Simulation summary

CNH* → CN* + H* on the Si-terminated tetragonal MoSi2(112) surface was studied in optB88-vdW//rev-vdW-DF2 (remark: the same calculation in rev-vdW-DF2 missed its lab check), where its barrier height from the adsorbed reactant to the transition state equals 1.13 eV.
Within r2SCAN+rVV10, the reaction O-H* + Ru(EtCp)(NC4H4) → O-Ru(EtCp)* + pyrrole (Ru(EtCp)(NC4H4) = (ethylcyclopentadienyl)(pyrrolyl)ruthenium) on Cu2O(100) with 5.6 bridging OH per 100 Å² (model for the native oxide on copper) (1.43 nm² cell) is found to have a lower bound on the imaginary frequency along the reaction coordinate at the transition state of 992 cm^-1 and a ZPE correction to E_TS (reference: separated reactants) of -0.09 eV.